Computed values

Cr2F5 [P-1] was studied in r2SCAN, where its computed smallest direct gap equals 1.97 eV. Within HSE06, rhombohedral BiAlO3 [R3c] is found to have a computed smallest direct gap of 4.02 eV. Within r2SCANh, Ba3HfSnS7 [P6_3] is found to have a computed smallest direct gap of 1.61 eV, a bandgap calculated with spin–orbit coupling (SOC) of 1.60 eV, a calculated density of 4.35 g/cm³ and an energy relative to competing phases of 5 meV/atom. Rb2ZnSiS4 [C2] was studied in HSE06, where its computed smallest direct gap equals 4.30 eV, its calculated density equals 2.82 g/cm³ and its energy relative to competing phases equals 9 meV/atom. Within HSE06, Li2CuO2 [Immm] is found to have a computed smallest direct gap of 3.95 eV. Within HSE06, layered LiVO2 [R-3m] is found to have a computed smallest direct gap of 2.99 eV. Within r2SCAN+U+rVV10, CrVO4-type FePO4 is found to have a computed smallest direct gap of 2.32 eV. La3SbO3F3 [R3m] was studied in HSE06, where its computed smallest direct gap equals 2.54 eV.